hybrid DFT (HSE06) run on magnesium cadmium telluride (MgCdTe2) (Pmc21, #26), (1 0 0) surface, CdTe-terminated, with MgTe beneath, from the bulk band edges finished: electron affinity = 3.7 eV
hybrid DFT (HSE06) run on (1 1 0) MnSe2O5 surface (C2/c, #15), Se-terminated, with O beneath, from the bulk band edges finished: ionization potential = 5.8 eV
DFT (r2SCAN) run on LuGa2 intermetallic (Imma, #74), (0 0 1) surface, terminated by 2 Ga, with Lu beneath finished: tensile surface stress averaged over directions = 0.5 N/m
r2SCAN+rVV10 run on (0 0 1) AlPS4 surface (P-42c, #112), terminated by 2 S, with AlP beneath finished: surface energy = 0.1 J/m²